TPSS predicts that α-Ta (biaxially strained by +4.5% in the (110) plane, cell otherwise fixed) has an electronic density of states near the Fermi level (within about 0.2 eV) of 1.496 states/eV per atom, a Fermi-surface average of vF of 5.282 10⁵ m/s, a total energy per atom referenced to zero strain of 92.87 meV atom⁻¹ and a mean in-plane stress σ∥ (positive = tensile) of 16.61 GPa.